Simulation summary

In-deficient site (V_In) with added H close to the a-HfO2/a-In2O3 interface (3.0 Å deep in a-In2O3, measured from interface 1) was studied in TASK (remark: one site in one model; one charge is only metastable; includes a wider rearrangement of the stack; the same calculation in HSE06 missed its lab check), where its +1/0 CTL referenced to the VBM of amorphous In2O3 equals -1.08 eV.